First-principles data

r²SCAN gives Nd3TaO7 (Cmcm, no. 63) a bulk modulus of 141 GPa.
time-dependent LDA gives Mo2H (P-31m, no. 162) a main peak position of the TDDFT energy-loss function of 25.2 eV.